First-principles data

phonons at Γ and the response to a field (r2SCAN+D4) predicts that trigonal Bi2S3 (space group P-3m1) (temperature: 300, bands: hse06, carriers: electrons, doping: 19) has an AMSET input static dielectric constant ε0 of 52.3 and an effective POP energy of 32 meV.
phonons at Γ and the response to a field (r2SCAN+D4) gives Bi2SeS2 (space group R-3m) (temperature: 300, bands: hse06, carriers: electrons, doping: 19) an AMSET input static dielectric constant ε0 of 59.7 and an effective POP energy of 26 meV.
phonons at Γ and the response to a field (r2SCAN) gives trigonal CaAlSiH (space group P3m1) (temperature: 300, bands: hse06, carriers: holes, doping: 19) an AMSET input static dielectric constant ε0 of 20.8 and an effective POP energy of 41 meV.
phonons at Γ and the response to a field (r2SCAN+rVV10) predicts that orthorhombic SnICl (space group Pnma) (temperature: 300, bands: hse06, carriers: holes, doping: 19) has an AMSET input static dielectric constant ε0 of 39.2 and an effective POP energy of 17 meV.
phonons at Γ and the response to a field (r2SCAN+rVV10) gives KSbTe2 (space group R-3m) (temperature: 300, carriers: holes, doping: 19) an AMSET input static dielectric constant ε0 of 49.2 and an effective POP energy of 19 meV.
phonons at Γ and the response to a field (r2SCAN+D4) gives I-AuBr (space group I41/amd) (temperature: 300, carriers: electrons, doping: 19) an AMSET input static dielectric constant ε0 of 5.4 and an effective POP energy of 12 meV.
phonons at Γ and the response to a field (r2SCAN) predicts that monoclinic Na3Sc7S12 (space group C2/m) (temperature: 300, bands: hse06, carriers: holes, doping: 19) has an AMSET input static dielectric constant ε0 of 16.5 and an effective POP energy of 44 meV.
phonons at Γ and the response to a field (r2SCAN) gives orthorhombic CuSiPS (space group Pca2_1) (temperature: 300, bands: hse06, carriers: holes, doping: 19) an AMSET input static dielectric constant ε0 of 11.2 and an effective POP energy of 47 meV.
phonons at Γ and the response to a field (r2SCAN+rVV10) gives rhombohedral Rb3Au3Sb2 (space group R-3m) (temperature: 600, carriers: holes, doping: 19) an AMSET input static dielectric constant ε0 of 13.5 and an effective POP energy of 8 meV.
phonons at Γ and the response to a field (r2SCAN) predicts that tetragonal CuZn2AlS4 (space group I-4) (temperature: 300, bands: hse06, carriers: holes, doping: 19) has an AMSET input static dielectric constant ε0 of 8.3 and an effective POP energy of 41 meV.
DFT-r2SCAN predicts that K3Cu3P2 (space group R-3m) (temperature: 300, carriers: electrons, doping: 19) has an AMSET input static dielectric constant ε0 of 10.9, an effective POP energy of 18 meV and a longitudinal elastic stiffness given to AMSET of 48 GPa.
phonons at Γ and the response to a field (r2SCAN) gives orthorhombic Li6BeO4 (space group Cmcm) (temperature: 300, bands: hse06, carriers: holes, doping: 19) an AMSET input static dielectric constant ε0 of 7.0 and an effective POP energy of 95 meV.
phonons at Γ and the response to a field (r2SCAN) predicts that sulvanite-type Cu3TaSe4 (space group P-43m) (temperature: 300, bands: hse06, carriers: electrons, doping: 19) has an AMSET input static dielectric constant ε0 of 6.8 and an effective POP energy of 31 meV.
DFT-r2SCAN predicts that CuAu-ordered CuAlSe2 (temperature: 300, carriers: holes, doping: 19) has an AMSET input static dielectric constant ε0 of 8.9, an effective POP energy of 39 meV and a longitudinal elastic stiffness given to AMSET of 114 GPa.
phonons at Γ and the response to a field (r2SCAN) gives ZnAl2As4 (space group P21) (temperature: 300, bands: hse06, carriers: holes, doping: 19) an AMSET input static dielectric constant ε0 of 11.5 and an effective POP energy of 34 meV.
phonons at Γ and the response to a field (r2SCAN+rVV10) predicts that orthorhombic PdBr2 (space group Pnnm) (temperature: 600, carriers: electrons, doping: 21) has an AMSET input static dielectric constant ε0 of 10.0 and an effective POP energy of 15 meV.
phonons at Γ and the response to a field (r2SCAN+rVV10) gives Pd2ICl3 (space group P1) (temperature: 300, bands: hse06, carriers: holes, doping: 19) an AMSET input static dielectric constant ε0 of 7.5 and an effective POP energy of 23 meV.
phonons at Γ and the response to a field (r2SCAN+rVV10) predicts that tetragonal MgNH (space group P4/nmm) (temperature: 300, carriers: electrons, doping: 19) has an AMSET input static dielectric constant ε0 of 6.4 and an effective POP energy of 82 meV.